With r²SCAN, we obtain for interstitial K (K_i) in A-La2O3 a d_min(K–O), q = 0 of 2.46 Å.
With DD-RSH-CAM, we obtain for a K dopant on a Sn site (K_Sn) in alpha-SnO [P4/nmm, no. 129] a d_min(K–O), q = -1 of 2.58 Å and an off-center distance of the K dopant, charge state -1 of 0.29 Å.
Calculations on interstitial K (K_i) in WO3 [P2_1/c, no. 14] with r²SCAN yield a d_min(K–O), q = +1 of 2.45 Å.
With r²SCAN, we obtain for a K dopant on a Zr site (K_Zr) in t-ZrO2 a d_min(K–O), q = -1 of 2.41 Å and an off-center distance of the K dopant, charge state -1 of 0.22 Å.
Calculations on K on Zn's site in B4 ZnO with DD-RSH-CAM yield a d_min(K–O), q = +1 of 2.34 Å, an off-center distance of the K dopant, charge state +1 of 0.76 Å, a d_min(K–O), q = 0 of 2.35 Å, an off-center distance of the K dopant, charge state 0 of 0.18 Å, a d_min(K–O), q = -1 of 2.36 Å and an off-center distance of the K dopant, charge state -1 of 0.17 Å.
Calculations on interstitial K (K_i) in ZrSiO4 [I4_1/amd, no. 141] with DD-RSH-CAM yield a d_min(K–O), q = +1 of 2.22 Å and a d_min(K–O), q = 0 of 2.24 Å.
Calculations on interstitial K (K_i) in corundum (Al2O3) with DD-RSH-CAM yield a d_min(K–O), q = +1 of 2.17 Å and a d_min(K–O), q = 0 of 2.21 Å.
Calculations on interstitial K (K_i) in alpha-MoO3 with DD-RSH-CAM yield a d_min(K–O), q = +1 of 2.24 Å and a d_min(K–O), q = 0 of 2.29 Å.
With r²SCAN, we obtain for a K dopant on a Bi site (K_Bi) in Aurivillius-phase SrBi2Ta2O9 [Cmc2_1, no. 36] (remark: this charge state isn't settled) a d_min(K–O), q = -2 of 2.63 Å and an off-center distance of the K dopant, charge state -2 of 0.52 Å.
With HSE06, we obtain for K on Ta's site in B-Ta2O5 [C2/c] (remark: this charge state isn't settled) a d_min(K–O), q = -4 of 2.30 Å and an off-center distance of the K dopant, charge state -4 of 0.11 Å.
With r²SCAN, we obtain for interstitial K (K_i) in hafnon (HfSiO4) a d_min(K–O), q = +1 of 2.22 Å.
Calculations on interstitial K (K_i) in anatase TiO2 [I4_1/amd, no. 141] with DD-RSH-CAM yield a d_min(K–O), q = +1 of 2.27 Å and a d_min(K–O), q = 0 of 2.28 Å.
Calculations on K on Y's site in cubic Y2O3 [Ia-3] (on the 8a site with 6 O neighbours at a mean 2.28 Å) with DD-RSH-CAM yield a d_min(K–O), q = +2 of 2.51 Å, an off-center distance of the K dopant, charge state +2 of 0.14 Å, a d_min(K–O), q = +1 of 2.42 Å, an off-center distance of the K dopant, charge state +1 of 0.73 Å, a d_min(K–O), q = -1 of 2.55 Å and an off-center distance of the K dopant, charge state -1 of 0.06 Å.
With r²SCAN, we obtain for K on Si's site in Si2ON2 [Cmc21] a d_min(K–O), q = +2 of 2.40 Å, an off-center distance of the K dopant, charge state +2 of 2.55 Å, a d_min(K–O), q = +1 of 2.38 Å, an off-center distance of the K dopant, charge state +1 of 2.29 Å, a d_min(K–O), q = -1 of 2.32 Å and an off-center distance of the K dopant, charge state -1 of 2.39 Å.
With r²SCAN, we obtain for a K dopant on an In site (K_In) in ZnInGaO4 [R3m, no. 160] a d_min(K–O), q = -1 of 2.44 Å, an off-center distance of the K dopant, charge state -1 of 0.21 Å, a d_min(K–O), q = -2 of 2.49 Å and an off-center distance of the K dopant, charge state -2 of 0.05 Å.